Simulation summary

Crystal	Symmetry	Case	Functional	Remark	⁹¹Zr Fermi contact term A<sub>iso</sub> [MHz]
monoclinic ZrO2	P21/c	Cl on O's site next to Ga on Zr's site, charge +1, spin 1/2, on the O site with 3 Zr at a mean 2.09 Å, about C1 symmetry, nucleus: Zr with 7 O at 2.06 to 2.37 Å, 2.11 Å from the atom with the most spin	HSE	this charge is never the stable one; the isotropic part is numerically unsure by about 3 MHz; the isotropic part lacks core polarization	10.1
HfZrO<sub>4</sub>	Pc	Al–W complex (Al<sub>Hf</sub>–W<sub>Hf</sub>), polar orthorhombic phase, Hf and Zr in alternate (001) planes, charge -2, spin 3/2, about C1 symmetry, nucleus: Zr with 7 O at 2.04 to 2.24 Å, 3.39 Å from the atom with the most spin	r²SCAN on HSE06 geometries	hardly checked against measurements for such a metal; the isotropic part is numerically unsure by about 3 MHz; the isotropic part lacks core polarization; in a test radical the isotropic part was over 25% off the all-electron value	-5.52